Formula; Space group; Theory; Result
trigonal Nd2TeS2(01-12) slab; #164; DFT-r2SCAN; surface energy per unit area 0.55 J/m^2
W3Cr; Pm-3n; DFT-PBE; bulk modulus B 287 GPa
monoclinic VTiO4; #13; r2SCAN+U; "maximum local magnetic moment 0.79 μB; saturation magnetic polarisation Js 0.19 T; ferromagnetic stabilization energy relative to the lowest competing magnetic order 2 meV per magnetic atom"
triclinic ordered Na0.5Li2.5BN2; #2; DFT-HSE06; average volume per atom 10.2 Å^3/atom